DD-RSH-CAM gives magnesium incorporated on the indium sublattice (MgIn) in luzonite-type In0.25Ga0.75As a (−/0) CTL above the VBM of 0.03 eV and a (−/0) CTL below the CBM of 1.11 eV.
DD-RSH-CAM predicts that N on Se's site in AgCdInSe3 (Cm) (site 2a at 0.17 0 0.9) has a (−/0) CTL above the VBM of 0.04 eV and a (−/0) CTL below the CBM of 1.06 eV.
r²SCAN with HSE06 band edges gives C on P's site in CaIr2P2 (P3221) a (−/+) CTL above the VBM of 0.38 eV and a (−/+) CTL below the CBM of 0.34 eV.
hybrid DFT (HSE06) predicts that Cl on S's site in KNaS (Pnma) (remark: further charges may be stable) has a (0/+) CTL above the VBM of 3.54 eV and a (0/+) CTL below the CBM of 0.07 eV.